compound	symmetry	case	theory	result
Mn2CrSi	Fm-3m	-	PBEsol	density of states within about 0.2 eV of the Fermi energy 0.865 states/eV per atom; average electron speed at the Fermi level 2.243 10⁵ m/s; modulus of rigidity (Hill average) 125.8 GPa; Young's modulus (Voigt–Reuss–Hill average) 329.4 GPa; C11 436.0 GPa; C12 213.6 GPa
Rh3La2Ge	R-3m	-4.5% biaxial strain in the (0001) plane, other dimensions held	vdW-DF3-opt2	density of states within about 0.2 eV of the Fermi energy 0.533 states/eV per atom; ΔE vs. the undeformed cell 77.06 meV per atom; average in-plane stress (tensile positive) -16.26 GPa